DFT results

crystal; symmetry; system; method; result
Fe2AlGe; P4/mmm; (001) surface, ending in half a plane of Fe over AlGe; r2SCAN meta-GGA; moment within spheres of topmost atoms (Fe) 2.67 μB
Ir2NiSi; I4/mcm; (101) surface, ending in Ir over NiSi; r2SCAN meta-GGA; moment within spheres of topmost atoms (Ni) 0.26 μB
BaNiS₂(111) slab; P4/nmm; top layer Ni, then Ba; r2SCAN meta-GGA; moment within spheres of topmost atoms (Ni) 0.01 μB
AlGa₂O₆V(001) slab; C2/c; top layer O, then 2 O; r2SCAN+U; moment within spheres of topmost atoms (V) 1.38 μB
Mo4Co2C; Fd-3m; (100) surface, ending in half a plane of Mo over Mo; r2SCAN meta-GGA; moment within spheres of topmost atoms (Co) 1.35 μB
Mn2CoGe; Imm2; (010) surface, ending in Mn2CoGe over Mn2CoGe; r2SCAN meta-GGA; "moment within spheres of topmost atoms (Mn) 3.95 μB; moment within spheres of topmost atoms (Co) 1.62 μB"
nickel hydrazinium sulfate(010) slab; P1̄; top layer H, then O; r2SCAN+U+rVV10; moment within spheres of topmost atoms (Ni) 1.71 μB
B₆Fe₂Gd₅(101̄1) slab; R3̄m; top layer a half layer of B, then Gd, Gd, 2 B and Fe; r2SCAN meta-GGA; moment within spheres of topmost atoms (Gd) 7.08 μB